{"formula": "tetragonal CaCo2GeSi", "sg": "I4mm", "case": "zinc substitutional on silicon, 1 in 5", "xc": "DFT (LDA)", "remark": "doubtful: it includes the strain energy of another functional's geometry", "substitution energy [eV]": 1.68}
{"formula": "(100)-oriented tetragonal MnO4Ti surface", "sg": "I-4m2", "case": "3.7 Å film", "xc": "SevenNet-l3i5 (machine-learned potential)", "surface energy [J/m2]": 0.50}
{"formula": "MgScIr2Ga2", "sg": "P-3m1", "xc": "PET-OMat-S (machine-learned potential)", "shear modulus (Hill average) [GPa]": 52.53, "Young's modulus (Hill average) [GPa]": 137.4, "elastic constant C11 [GPa]": 255.2, "elastic constant C12 [GPa]": 119.3, "elastic constant C13 [GPa]": 76.88, "elastic constant C33 [GPa]": 119.7}
{"formula": "tetragonal Nb2Ru3Y", "sg": "P4/mmm", "xc": "DFT (r2SCAN)", "energy of formation [eV/atom]": -0.35}
{"formula": "tetragonal Au2Pd7Ta3", "sg": "I4/mmm", "xc": "BEEF-vdW", "density of states within about 0.4 eV of the Fermi level [states/eV per atom]": 0.501}
{"formula": "(10-11)-oriented rhombohedral Co6Ti7 surface", "sg": "R-3m", "case": "4.2 Å film", "xc": "DFT (r2SCAN)", "remark": "doubtful", "work function [eV]": 3.93}
{"formula": "RhPtSi", "sg": "F-43m", "case": "neutral Si vacancy, 48-atom cell", "xc": "hybrid DFT (HSE06)", "density of states within about 0.4 eV of the Fermi level [states/eV per atom]": 0.332}
{"formula": "(010)-oriented orthorhombic AuLa5Sn2 surface", "sg": "Pbam", "case": "12.8 Å film", "xc": "DFT (r2SCAN)", "work function [eV]": 2.38}